HgBe3Te4 (space group P-43m), -1.5% isotropic strain within the (110) plane by LDA (remark: without LO-TO splitting) -> highest Γ-point phonon frequency 501 cm-1